First-principles data

crystal; space group; system; theory; remark; result
amorphous In-Ga-Zn oxide (In:Ga:Zn = 3:1:1); -; O atom (bonded to 2 In and 2 Zn at 2.00 to 2.27 Å), defect-free, quenched sample 5; DFT (r2SCAN); "such values missed their lab check; a learned potential made the glass"; "nuclear quadrupole coupling constant C_Q of ¹⁷O 2.84 MHz; η_Q 0.79"
freestanding HfO2 membrane with (100) faces and 6 cation layers, derived from the polar oIII polymorph (Pca2_1); -; polar axis c, 1×2 cell, bare, doped with 2 Nd for Hf and 1 O vacancy per 51 Å² cell, dopants in the second cation layer; r2SCAN+rVV10; "not checked against measurements; the doped film is only metastable"; "effective coordination number averaged over Nd sites 6.1; average Nd–ligand distance in the first coordination shell 2.364 angstrom; mean Nd Bader charge 2.13 e; minimum Nd–Nd separation 3.52 angstrom; min. V_O–Nd spacing 1.99 angstrom; average change in host bond vectors far from the dopant sites 0.02 angstrom"
clean (0001) surface of hexagonal La2O3; -; "C atom (in C4F3; bonded to 2 C, and to La of the surface) of reacted hexafluorobutadiene (split into 3 × F (on La) and C4F3 (on La and O)), coverage 0.83 per nm²"; HSE06 ΔSCF on r2SCAN+rVV10 geometries; "its lab check passed, but had no case like this; other products may be lower; a little less sure, as it converged slowly"; C 1s BE (vs. E_vac of the adsorbate-free surface, one-point calibration to experiment) 289.31 eV
amorphous InGaZnO4 cooled from the melt at 3 K/ps; -; defect-free; LAK ΔSCF on r2SCAN geometries; "such values missed their lab check; a learned potential made the glass"; "sample-minus-crystalline In2O3 shift in the mean O 1s − In 3d binding-energy difference, max over 8 quenched samples 0.20 eV; run-to-run scatter (1σ, 8 melt-quench runs) of the change in average ΔE_B(O 1s − In 3d) 0.07 eV; ΔΔE_B(O 1s − Zn 2p), atom-averaged, relative to crystalline ZnO, mean over 8 quenched samples -0.32 eV; minimum over 8 quenched samples of the change in the average O 1s minus Zn 2p binding-energy separation relative to crystalline ZnO -0.45 eV; sample-minus-crystalline ZnO shift in the mean O 1s − Zn 2p binding-energy difference, max over 8 quenched samples -0.13 eV; run-to-run scatter (1σ, 8 melt-quench runs) of the change in average ΔE_B(O 1s − Zn 2p) 0.1 eV"
bilayer of H-WSTe (Te-W-S from the bottom) on H-WSTe (S-W-Te from the bottom) midway between AbA BaB and AbA CbC stacking; -; sites lettered from the bottom, anions in capitals; DFT (LDA); not checked against measurements; "energy relative to AbA BaB stacking 52.26 meV per unit cell; interlayer separation measured between the facing planes of atoms 3.695 angstrom"
hydroxylated monoclinic HfO2(001), with 7.6 bridging OH per nm²; -; ordered monolayer of the aminosilane C22H49NSi (O-H* + R-SiMe2(NMe2) → O-SiMe2R* + HNMe2, R = octadecyl), 2.53 molecules per nm², 2 per cell; r2SCAN+rVV10 on rev-vdW-DF2 geometries; "this kind of calculation missed its lab check; such changes were mostly too negative"; coating-induced vacuum level shift without band bending -0.32 eV
clean (0001) surface of titanium; -; "C atom (in C5H14NSi; bonded to 3 H and N) of reacted SiMe3(NMe2) (split into C5H14NSi (on Ti) and H (on Ti)), coverage 0.84 per nm²"; r2SCAN ΔSCF on r2SCAN+rVV10 geometries; "not checked against measurements; other products may be lower"; "core-level C 1s binding-energy shift (relative to C bonded to 3 H and N in gaseous SiMe3(NMe2), after adding the adsorbate-free surface's work function) -0.71 eV; initial-state C 1s CLS (ref.: C bonded to 3 H and N in gas-phase DMATMS, work function Φ of the adsorbate-free surface added) 1.81 eV; relaxation contribution to the C 1s XPS chemical shift (referenced to C with 3 H and one N as bonded neighbors in TMSDMA vapor, work function of the surface before adsorption added) -2.52 eV"
homogeneous gas-phase protolytic reaction between Ni(CH2CHCH2)2 and HBr producing Ni(CH2CHCH2)Br and CH3CHCH2; -; -; PW6B95-D3(BJ)//ωB97X-D3(BJ); the same calculation in ωB97M-V missed its lab check on transition metals' reaction enthalpies; enthalpy of reaction at 298 K -41.0 kJ/mol
gas-phase dissociative ionization e⁻ + InMe(NEt2) → InMe + NEt2⁺ (rearranged) + 2 e⁻; -; -; CCSD(T)//ωB97X-D3(BJ); not checked against measurements; thermodynamic energy threshold E_thr at 0 K 6.21 eV
aqueous cleavage of the Ge-Ge bond of GeH3-GeH3 (a cluster model of germanium) by water (helped by H3PO4); -; 3 further explicit waters, etchant at 1 mol/L, direct path with no adduct; ωB97M-V/SMD//B3LYP-D4; this method missed its lab check; "E_el(reactant complex) − E_el(separated reactants) -24.6 kJ/mol; electronic energy of the first transition state relative to the separated reactants (Ge-O forms, Ge-Ge breaks and H transfer) 130.7 kJ/mol; intermediate's electronic energy (after bond scission and attachment of a new group to the center) referenced to the reactants at infinite separation 123.3 kJ/mol; electronic energy of TS2 (2 H transfers) relative to the separated reactants 133.8 kJ/mol; electronic energy of the post-reactive complex measured from the reactants at infinite separation 1.5 kJ/mol"
hafnium silicate model compound SiF3-OHf(OH)3 undergoing H3PO4-facilitated Si–O hydrolysis in water; -; 3 further explicit waters, etchant at 1 mol/L, an alternative to the lowest path found, associative path; ωB97M-V/C-PCM//B3LYP-D4; "this method missed its lab check; rough, as a constrained structure stands in for a saddle; the metal has fewer neighbors than in many solids, so may react far more easily than its film; the metal may hold too few waters; forms with a further bridge, which can be much lower, were left out"; effective activation Gibbs energy at 25 °C (maximum rise above the lowest preceding minimum, reactants included) 54.2 kJ/mol
bond cleavage in AlH(CH3)2* yielding Al(CH3)2* and H* on the Al/Ni-terminated (110) facet of NiAl decorated with Ni adatoms at 22.4 nm⁻²; -; 0.94 nm² cell; harmonic transition-state theory on optB88-vdW//rev-vdW-DF2; "the same calculation in rev-vdW-DF2 missed its lab check on clean surfaces' barriers; an adsorbed state may be short-lived"; log₁₀(k_−1/s⁻¹), reverse step, per site with θ = 1 for each reacting adsorbate, T = 300 °C 9.6
Si0.5Ge0.5(100)-(2×1) surface, each dimer atom capped by one Cl; -; etch step (*Ge)(*GeCl)(*Si)SiCl + H(g) → Si-H-Ge, with the radical bridging the two atoms whose bond has parted (H• breaking the Si-Ge back bond, from the Si side), 1.22 nm² cell; HSE06-D3(BJ)//r2SCAN+rVV10; "not checked against measurements; one random arrangement of the alloy; the product isn't quite the equation's"; ΔE (separated reactants → product, best site) -0.86 eV
InGaAs2; -; recoiling Ga atom, CuAu-ordered zinc blende structure, bonded to 4 As, 144-atom cell at 0 K, kicked along [0.79 -1 -0.08], 30° from pointing at a bonded neighbour, on a line that passes 0.6 Å from the Ga atom 4.1 Å ahead; r2SCAN molecular dynamics; "not checked against measurements; from the kinematics of one head-on collision with a free atom"; "threshold H ion energy for any lasting displacement damage 222 eV; threshold He ion energy for any lasting displacement damage 60.9 eV; threshold B ion energy for any lasting displacement damage 26.9 eV; threshold F ion energy for any lasting displacement damage 18.6 eV; threshold Ar ion energy for any lasting displacement damage 13.5 eV; threshold As ion energy for any lasting displacement damage 12.5 eV"
H-covered Si(001)-2×1; -; band of the Sn-H stretch of SnH bonded to three Si (one mode per cell) at the reacting site before the step H* + H* → H2(g) (at neighbouring atoms of two dimers in one row (Si-H and Sn-H)), 2.4 nm² cell; rev-vdW-DF2; not checked against measurements; IR intensity per cell with the field normal to the surface 42 km/mol
α-cristobalite SiO2(101) with 4.9 single silanols per nm²; -; "band of the bend of OH bonded to Si (mixed with the Si-O stretch of OH bonded to Si; motion of the slab's own bonds; the 3rd highest in wavenumber of 3 such; one mode per cell) at the reacting site after the step O-H* + Mo(NtBu)2(NMe2)2 → O-Mo(NtBu)2(NMe2)* + HNMe2, 1.6 nm² cell"; r2SCAN+rVV10; the product may have lower forms; weight of the assigned motion in the band 57 %
amorphous In-Ga oxide (In:Ga = 1:1); -; "O atom (bonded to 1 In and 2 Ga; 2.92 Å from the defect) at an O vacancy holding one H (charge +1; as H on metal; the missing O was bonded to 1 In and 2 Ga; nearest metals Ga at 1.9 Å, Ga at 1.9 Å, In at 2.4 Å, In at 3.4 Å and Ga at 3.5 Å)"; DFT (r2SCAN); "such values missed their lab check; a learned potential made the glass"; "nuclear quadrupole coupling constant C_Q of ¹⁷O 5.24 MHz; η_Q 0.24"
dissociation of adsorbed NH3 into adsorbed NH2 and H on CO-precovered Mo(321) (9.0 CO per nm²); -; 1.11 nm² cell; r2SCAN+rVV10//rev-vdW-DF2; "the same calculation in rev-vdW-DF2 missed its lab check on clean surfaces' barriers; the layer has a lower arrangement that the search missed; the search may have missed a lower arrangement of the layer; any barrier to entering the layer is left out"; E_a,app (from the gas-phase reactant) -0.29 eV
a-La2O3/a-HfO2 interface with a nearby oxygen vacancy; -; 4.9 Å into the amorphous La2O3 from interface 1, at a site bonded to 4 La, Fermi level at the VBM of amorphous La2O3, against O2 molecules; DFT (r2SCAN); "one site in one model; the defect moves or rebonds away from this site; not converged with the cell's size; a lower structure may be missing; not checked against measurements"; formation energy for a defect charge of +2 0.40 eV
α-Al2O3(1-102) (hydroxylated, terminal OH: 4.1 nm⁻², bridging OH: 4.1 nm⁻²); -; "band of the bend of OH bonded to Al (the higher in wavenumber of 2 such; one mode per cell) at the reacting site after the step O-H* + HfCl4 → O-HfCl3* + HCl, 1.2 nm² cell"; DFT-PBEsol; "not checked against measurements; the product may have lower forms; less sure, as it couples to atoms that were held"; IR intensity per cell with the field normal to the surface 0.8 km/mol
zinc-blende GaAs; -; Be_Ga–Ga_As, charge +1; DFT (r2SCAN); "such values missed their lab check; the ground state's spin is unsure; one k-point can split like atoms by about 0.3 eV"; "initial-state As 3d core-level shift ΔE_B with respect to the perfect crystal for the atom at 2.6 Å from the defect centre 0.14 eV; mean initial-state As 3d binding energy shift of 2 atoms at 2.9 Å from the defect centre, relative to the pristine crystal 0.08 eV; mean initial-state As 3d binding energy shift of 2 atoms at 4.1 Å from the defect centre, relative to the pristine crystal 0.17 eV; mean initial-state As 3d binding energy shift of 2 atoms at 4.5 Å from the defect centre, relative to the pristine crystal 0.42 eV; mean initial-state As 3d binding energy shift of 2 atoms at 5.2 Å from the defect centre, relative to the pristine crystal 0.25 eV; initial-state As 3d core-level shift ΔE_B with respect to the perfect crystal for the atom at 5.5 Å from the defect centre 0.42 eV"
reaction CH3O* + NH3* → CH3OH* + NH2* on the Hf/N-terminated HfN(100) surface; -; -; r2SCAN+rVV10//rev-vdW-DF2; "the same calculation in rev-vdW-DF2 missed its lab check; a lower minimum lies just before the saddle"; E_TS − E_IS, with the reactants adsorbed separately as the initial state 1.04 eV
ZrSiO4; I41/amd; vacancy of Zr, charge -1, spin 1/2, about C1 symmetry, nucleus: O with 1 Si at 1.61 Å and 2 Zr at 2.14 to 2.29 Å, 2.75 Å from the atom with the most spin; hybrid DFT (HSE06); "this charge is never the stable one; the state is in doubt"; "¹⁷O HFC principal value A_ii (lowest in magnitude) 2.87 MHz; ¹⁷O principal hyperfine coupling constant (middle by magnitude) 3.02 MHz; ¹⁷O A-tensor eigenvalue of largest magnitude -9.40 MHz; A_iso^core(¹⁷O) 3.18 MHz"
Pd-for-Ru substitution in amorphous Ru50Ti50; -; mean over sites; RPBE on r2SCAN geometries; "the same calculation in r2SCAN missed its lab check; a learned potential made the glass; sites were chosen for an easy hop of the host's atom"; difference in vacancy-mediated diffusion activation energy from Ru self-diffusion, taken as barrier difference less vacancy binding energy -0.33 eV